Calculated properties

We ran hybrid DFT (HSE06) on the francium lithium thallium chloride Fr2LiTlCl6 (Fm-3m) and found that its calculated E_gap is 2.86 eV. When the indium thorium bromide In2ThBr6 (C2/c) is calculated with r²SCAN+rVV10, the electron effective mass m* is 2.10 m_e.